DFT results

When the product complex of the gas-phase reaction Si(OCH3)3(CH2CH2CH3) + Si(OH)3(Si(OH)3) → Si(OCH3)2(Si(OH)3)(CH2CH2CH3) + Si(OH)3(OCH3) (singlet; second reactant: a molecular model of an oxygen vacancy, which is an Si-Si bond; surface modeled: silica) is calculated with PW6B95-D3(BJ)//ωB97X-D3(BJ) (remark: not checked against measurements), the enthalpy relative to the separated reactants at 298 K is -64.2 kJ mol⁻¹. We ran PW6B95-D3(BJ)//ωB97X-D3(BJ) on the prereaction complex for gas-phase formation of MoO2(CH3O)F and HF from MoO2F2 and CH3OH by protonolysis (S = 0) (remark: not checked against measurements) and found that its enthalpy relative to the separated reactants at 298 K is -56.3 kJ mol⁻¹. When the precursor complex for the gas-phase AlH(CH3)2 + SiF2 → AlH(SiF2CH3)(CH3) insertion (S = 0) is calculated with r2SCAN-D4//ωB97X-D3(BJ) (remark: not checked against measurements), the enthalpy relative to the separated reactants at 298 K is -109.7 kJ mol⁻¹. When the pre-reactive complex of the abstraction WF5 + H → WF4 + HF in the gas phase (S = 0) is calculated with PBE0-D3(BJ)//ωB97X-D3(BJ) (remark: not checked against measurements; strong spin-orbit coupling is left out), the enthalpy relative to the separated reactants at 298 K is -197.9 kJ mol⁻¹. We ran PBE0-D3(BJ)//ωB97X-D3(BJ) on the reactant complex of the gas-phase reaction Hf(CH3O)3Cp + SiH3NHSiH3 → Hf(N(SiH3)2)(CH3O)2Cp + CH3OH (singlet; second reactant: a molecular model of an imide bridge; surface modeled: silicon nitride) (remark: not checked against measurements) and found that its enthalpy relative to the separated reactants at 298 K is -31.2 kJ mol⁻¹. When the reactant complex of the gas-phase reaction HfCpCl3 + Si(OH)(CH3)(OSiH3)2 → Hf(OSi(CH3)(OSiH3)2)Cl3 + CpH (singlet; second reactant: a molecular model of a silanol beside a methyl; surface modeled: a low-k organosilicate) is calculated with r2SCAN-D4//ωB97X-D3(BJ) (remark: not checked against measurements), the enthalpy relative to the separated reactants at 298 K is -54.4 kJ mol⁻¹. When the pre-reaction complex of the gas-phase oxidative addition RhCl(PF3)2 + HCl → RhHCl2(PF3)2 (S = 0) is calculated with r2SCAN-D4//ωB97X-D3(BJ) (remark: not checked against measurements), the enthalpy relative to the separated reactants at 298 K is -77.6 kJ mol⁻¹. When the gas-phase encounter complex of Si(OCH3)3(CH2CH2CH3) and SiF(OSiH3)3 leading to SiF(OCH3)2(CH2CH2CH3) and Si(OCH3)(OSiH3)3 (singlet; second reactant: a molecular model of a fluoride; surface modeled: silica) is calculated with ωB97M-V//ωB97X-D3(BJ) (remark: not checked against measurements), the enthalpy relative to the separated reactants at 298 K is -37.5 kJ mol⁻¹.